Computed values

Ru6GaGe (P-6m2) was studied in r²SCAN (remark: doubtful: the cell and its end members may not have kept one structure), where its ΔH_mix relative to Ru3Ge (P63/mmc) and Ru3Ga (P63/mmc) equals -0.080 meV/atom.